Calculated properties

We ran RPBE//r²SCAN+rVV10 on the reaction Ga-N-H* + AlCl3 → Ga-N-AlCl2* + HCl (next cycle's ligand exchange; following N-H* + GaMe3 → N-GaMe2* + CH4 and then N-GaMe2* + NH3 → N-GaMe(NH2)* + CH4 and then N-GaMe(NH2)* + NH3 → N-Ga(NH2)2* + CH4; the grafted Ga is bonded to one N and one NH2 of the surface) on β-Si3N4(0001) with 6.0 NH2 and 6.0 NH per nm² (1.50 nm² cell) (remark: not checked against measurements) and found that its adsorption energy prior to reaction (negative values indicate binding) is -1.43 eV and its overall reaction energy at the most favourable site found (isolated reactants → isolated products) is -0.55 eV. We ran r²SCAN on r²SCAN+rVV10 geometries on 2H-MoTe2 (P63/mmc) with F on 1% of the Te sites (2.6×10²⁰ cm⁻³) (bulk layered crystal, periodic array of neutral dopants, at the undoped r2SCAN+rVV10 lattice, site symmetry m, no spin-orbit coupling) (remark: not checked against measurements; another form is close in energy, and other methods may prefer it) and found that its relative conduction band velocity at E$_{F}$ assuming one electron per dopant (doped over undoped, with the dopant-array band-folding correction) is 0.95, its unfolded conduction-band spectral weight at the Fermi level expected for one electron per dopant is 95 %, its fraction of conduction-band weight on fluorine at the level one electron per dopant would fill to is 0.1 % and its conduction-band character from the original atom on the dopant site before substitution, at the one-electron-per-dopant Fermi level is 0.2 %. When a Zn atom (bonded to 4 O; to 5 O without the defect; 2.56 Å from the defect) at an O vacancy holding two H (charge 0; as two H on metals; the missing O was bonded to 2 In and 2 Zn; nearest metals Zn at 1.8 Å, In at 2.2 Å, In at 2.4 Å, Zn at 2.6 Å and Ga at 3.3 Å) in amorphous oxide with a metal composition of In:Ga:Zn = 1:1:2 is calculated with r²SCAN (remark: such values missed their lab check; a learned potential made the glass), the ⁶⁷Zn quadrupolar coupling constant C_Q is 19.8 MHz and the quadrupolar asymmetry parameter η$_{Q}$ is 0.62. When hydrogen adatom on Si-terminated IrSi(011) (lattice axes b < a < c) bearing 2.5 preadsorbed Cl atoms per square nanometre (1.57 nm² cell) is calculated with optB88-vdW//rev-vdW-DF2 (remark: the same calculation in rev-vdW-DF2 missed its lab check on clean surfaces), the formation energy relative to H$_{2}$(g) is -0.38 eV and the coverage-induced change in adsorption energy from the clean surface (positive if weaker) is -0.09 eV. We ran r²SCAN+rVV10 on a PbTiO$_{3}$(001) thin-film capacitor (polar tetragonal P4mm phase) with Ru-terminated RuAl(001) electrodes at zero bias (short circuit) (16 cation planes thick, ending in TiO2 below and PbO above, CsCl-type RuAl strained to fit the film, abrupt single-domain model, polarized toward the top interface) (remark: the same calculation in HSE06 missed its lab check; the electrode is strained by up to 8.0%) and found that its Φ$_{n}$ (P pointing away from the interface) is 0.79 eV, its electron injection barrier at the electrode to which the polarization points is 0.52 eV, its Φ$_{p}$ (P pointing away from the interface) is 1.25 eV and its hole Schottky barrier height with polarization pointing toward the interface is 1.52 eV. We ran r²SCAN on the ($\mathrm{Al_{Si}}$ + $\mathrm{B_{Si}}$) complex in α-quartz silica (space group P3$_{2}$21) (in its lowest form at each charge) (remark: the pair may not be bound; not checked against measurements) and found that its ε(1−/2−) − E$_{v}$ is 2.81 eV, its ∂(ε(-1/-2) − E$_{VBM}$)/∂P is -14 meV/GPa and its pressure coefficient of the (-1/-2) transition level relative to the conduction band, as depth below the CBM is 107 meV/GPa. When silicon carbide (space group P6$_{3}$mc) (6H polytype, in tension along [2-1-10], other stresses relaxed) is calculated with r²SCAN, the [0001] lateral strain at a longitudinal tensile strain of 30% is -3.3 %, the [0001] lateral strain at a longitudinal tensile strain of 32.5% is -3.8 %, the [0001] lateral strain at a longitudinal tensile strain of 35% is -4.2 % and the [0001] lateral strain at a longitudinal tensile strain of 37.5% is -4.6 %. We ran HSE06-D3(BJ)//r²SCAN+rVV10 on the reaction O-Sn(iPr)(NMe2)2* + H2O → O-Sn(iPr)(NMe2)(OH)* + HNMe2 (co-reactant's ligand exchange; following O-H* + Sn(iPr)(NMe2)3 → O-Sn(iPr)(NMe2)2* + HNMe2; the grafted Sn is bonded to one O and one OH of the surface) on hydroxylated wurtzite ZnO(0001), with 5.6 bridging OH per nm² (1.08 nm² cell) (remark: not checked against measurements; the polar slab has an unscreened field) and found that its adsorption energy prior to reaction, negative for binding is -1.17 eV, its reaction energy with both reactants and products at infinite separation is -0.01 eV, its reaction energy from separated reactants to separated products, best site found is -0.94 eV, its E$_{rxn}$ with the gaseous product still adsorbed, relative to the separated reactants is -0.90 eV and its desorption energy of the volatile product is 0.88 eV. When the reaction Ni(tmeda)Cl2* + Si* → Ni(tmeda)Cl* + SiCl* on Ni(111) (tmeda: tetramethylethylenediamine) is calculated with r²SCAN+rVV10//rev-vdW-DF2 (remark: the same calculation in rev-vdW-DF2 missed its lab check; the path may rise further; only an estimate, as no saddle converged; the top lies below the separated reactants or products), the activation energy relative to the separately adsorbed reactants is -0.14 eV. We ran HISS + one-dimensional multiphonon theory with HSE06 coupling on the $\mathrm{Cr_{Ti}}$ defect in antiferrodistortive strontium titanate (net spin 1 μB at charge +1 and 2 μB at charge 0) (remark: the carrier changes its orbital on the way; depends on the cell's size; may include a distortion of the host itself; from an extrapolated curve; such values missed their lab check badly, and real capture can be far faster) and found that its direct non-radiative multiphonon capture cross-section for holes at room temperature, defect initially in charge state 0 is 3e-15 cm². We ran r²SCAN on an O atom (bonded to 1 In and 2 Ga; 2.91 Å from the defect) (the higher in shift of 2 such) at an O vacancy (charge +2; the missing O was bonded to 1 In and 2 Ga; nearest metals In at 1.9 Å, Ga at 2.0 Å, Ga at 2.6 Å, Ga at 2.7 Å and In at 3.3 Å) in amorphous In-Ga oxide (In:Ga = 1:5) (remark: not checked against measurements; a learned potential made the glass; includes a lasting rearrangement of the glass; without the cell's charged background, about 0.2 eV higher per unit of positive charge; with the core hole its sign may differ) and found that its initial-state O 1s core-level binding energy shift relative to the O average in the defect-free film is 0.51 eV and its O 1s binding energy shift without final-state effects, relative to the same atom in the absence of the defect is 0.42 eV. When the reaction Sn-O + NH3 → Sn-NH2 + H-O of one molecule with one Sn-O bond in amorphous phase of SnO$_{2}$ (at one 2.01 Å bond picked for a low transition state, with the attacked Sn bonded to 6 O, and the leaving O to 3 Sn at angles of 132° and 138° to the bond, in the product) is calculated with r²SCAN+rVV10 (remark: a learned potential made the glass; other bonds change too; the attacked bond doesn't fully break), the Sn–O distance for the scissile bond (attacked to departing atom) is 2.12 Å, the Sn–N distance (attacked atom to the molecule's N) is 2.29 Å, the separation between the incoming molecule's N and the transferred H is 3.39 Å and the distance between the leaving-group oxygen and the transferring hydrogen is 0.99 Å. When the reaction Ti(N(CH3)2)3(NH2)(Cp)* → Ti(N(CH3)2)3(Cp)* + NH2* on N/Ti-terminated TiN(100) is calculated with rev-vdW-DF2 (remark: this method puts whole depositions too far uphill), the energy of reaction with all species adsorbed separately is 0.22 eV. When one Cl2 molecule in amorphous phase of GeS$_{2}$ is calculated with rev-vdW-DF2 on r²SCAN+rVV10 geometries (remark: not checked against measurements; a learned potential made the glass; for the intact gas, which may also react with the glass), the E$_{sol}$ (most stable site, vs. free gas, < 0 if bound, median of 5 cells) is -0.58 eV. When a Si atom (in Cl5Si2; bonded to 2 Cl and Si, and to 2 O of the surface) of the adsorbed product of the step O-H* + Si2Cl6 → O-Si(SiCl3)Cl2* + HCl (SiCl3 = trichlorosilyl) on hydroxylated β-Ga$_{2}$O$_{3}$(010) surface with 5.8 terminal and 5.8 bridging OH groups per nm² (coverage 0.73 per nm²) is calculated with r²SCAN ΔSCF on r²SCAN+rVV10 geometries (remark: its lab check passed, but had no case like this; the product may have lower forms), the Si 2p3/2 core ionization energy (relative to the vacuum level of the surface with no adsorbate, calibrated using one experimental peak) is 107.34 eV. When the $\mathrm{As_{Ga}}$ defect in gallium phosphide (charge -1, spin 1/2, about C3v symmetry, nucleus: Ga with 4 P at 2.35 to 2.37 Å, 3.14 Å from the atom with the most spin, mean of 3 alike) is calculated with PBEsol on HSE06 geometries (remark: a mean over unlike nuclei or directions; the isotropic part lacks core polarization), the A$_{iso}$(⁶⁹Ga) is -13.1 MHz and the anisotropic part (A∥ − a$_{iso}$)/2 of the ⁶⁹Ga hyperfine interaction is -1.01 MHz.